Calculated properties

| Formula | Symmetry | System | Theory | Result |
|---|---|---|---|---|
| rock-salt LuTe | Fm-3m | - | r²SCAN | calculated VBM–CBM gap 0.00 eV |
| NiVH₃ | Cmcm, No. 63 | - | r²SCAN | average volume per atom 6.8 Å^3/atom |
| Hf2TiNb3O9N3 | P21 | - | HSE06 | high-frequency relative permittivity 6.25; lowest zone-centre optical mode frequency 55 cm^-1; maximum zone-center phonon frequency with LO-TO splitting 829 cm^-1 |
| In₃ZnAsS₄ | P1, No. 1 | - | r2SCAN, of the electrons alone, at long wavelengths | optical anisotropy Δn 0.029; n 2.532 |
| Ga₈Ge₂As₈H₉Cl₈F | P3m1, No. 156 | - | r2SCAN+rVV10 | formation energy per atom -0.59 eV/atom |
| TeSe | P4/nmm, No. 129 | wavelength: 633, thickness: 10 | r²SCAN | red–green coordinate a* 21; b* -14; CIE 1976 a,b chroma 25; flat-surface solar absorptance 31 %; daylight transmittance at a film thickness of 10 nm 40 %; bandwidth of hyperbolic dispersion 1.44 eV |
| Cs2LiTaO4 | Cmc21 | - | r2SCANh | formation energy per atom -2.52 eV/atom |
| Mo₂F | P-3m1, No. 164 | - | r²SCAN | root mean square Fermi velocity 5.47 10⁵ m/s; Drude plasma frequency for E ∥ a 8.89 eV; plasma frequency along the b axis 8.89 eV; plasma frequency for light polarized along c 2.81 eV |